First-principles data

Cs4Sn2BrCl3I4 [C2/m]; PET-OMAD-S+D3(BJ) (machine-learned potential); volume 39.5 Å³ per atom
La2IrRhB2N2 [P-4m2], (001) surface, 22.5 Å film; r2SCAN+SOC (remark: doubtful: it includes the strain energy of another functional's geometry); surface energy 1.03 J/m²
AlPdV6 [Pm-3, #200], neutral palladium vacancy defect, 32-atom cell; r2SCAN+D3(BJ); density of states within about 0.4 eV of the Fermi level 1.254 states/eV per atom
Au5CuBi4 [I4], (110) surface, 6.1 Å film; HSE06 (remark: doubtful); density of states within about 0.2 eV of the Fermi level 0.338 states/eV per atom
LaCuO3 [P21/c]; HSE06; lattice constant a 7.120 Å; lattice constant b 5.038 Å; lattice constant c 9.334 Å; density 5.521 g/cm³; mean distance to the nearest neighbour 1.923 Å; β of the conventional cell 115.9 °
sylvite (ClK), oxygen dopant on a chlorine site, 25% O; HSE06 (remark: doubtful: the run may have ended in a false, metastable or unconverged electronic or spin state); theoretical widest gap near the Fermi level 2.383 eV; theoretical gap between filled and empty levels 2.383 eV; vs experimental value: undoped ClK (NaCl type, Fm-3m): band gap 8.5 eV
Co6Nb4Ta3 [R-3m, #166], (10-11)-oriented surface, 8.4 Å film; HSE06; density of states within about 0.2 eV of the Fermi level 0.779 states/eV per atom
As2CaLaPd5 [P4/mmm, #123]; OFR2; density of states within about 0.4 eV of the Fermi level 0.334 states/eV per atom
Ge4NiPtRu2 [Pm, #6], gold dopant on a ruthenium site (site 1 of 2), 12.5% Au; PBEsol (remark: doubtful: the moment doesn't fit the electron count, so bands are partly filled on this k-mesh); theoretical gap between filled and empty levels 0.000 eV
BaPtZn3 [Cmc21, #36], (010)-oriented surface, 6.0 Å film; r2SCAN+SOC; density of states within about 0.2 eV of the Fermi level 0.546 states/eV per atom
CuHfPd2 [P4/mmm, #123], neutral copper vacancy defect, 32-atom cell; HSE06; density of states within about 0.4 eV of the Fermi level 0.250 states/eV per atom
BaGePtSr [R3m, #160], (11-20)-oriented surface, 6.6 Å film; r²SCAN; density of states within about 0.2 eV of the Fermi level 0.905 states/eV per atom
Ca8InMg2 [Imm2, #44], (010)-oriented surface, 8.8 Å film; HSE03 (remark: doubtful: it includes the strain energy of another functional's geometry); surface energy 0.50 J/m²
HfNiSi2Ta [C2/m, #12], (010)-oriented surface, 5.7 Å film; PET-OMat-S (machine-learned potential); surface energy 2.26 J/m²
AgTeCl6 [Fm-3m]; PET-MAD-S 1.6 (machine-learned potential); formation energy -0.57 eV per atom
Co2Ga5Hf [I4/mmm, #139], (100)-oriented surface, 7.8 Å film; r²SCAN; surface energy 1.64 J/m²
F17La3Na3OSr3 [P1, #1]; PBEsol+D3(BJ); largest spin moment on one atom 0.709 μB
MnCo2Ge [Fm-3m], Be substituting for Mn, 1 in 8; r²SCAN; substitution energy 0.92 eV
P4SY5 [I4/m, #87]; HISS; theoretical band gap 0.00 eV
B4MoTi [P6/mmm, #191]; r2SCAN+rVV10; density of states within about 0.4 eV of the Fermi level 0.335 states/eV per atom
AuNi3Sb4Sr2 [C222, #21], silicon dopant on an antimony site (site 1 of 3), 1 in 12; r2SCAN+SOC; substitution energy 0.22 eV
Zn3Hg4STe6 [Cm]; Stillinger-Weber (force field); elastic Debye temperature 168.0 K
As2La3S [P-3m1, #164], (10-10)-oriented surface, 11.1 Å film; PBEsol; density of states within about 0.2 eV of the Fermi level 0.711 states/eV per atom
BaIn2IrPd [P4/nmm, #129]; PBEsol; density of states within about 0.2 eV of the Fermi level 0.546 states/eV per atom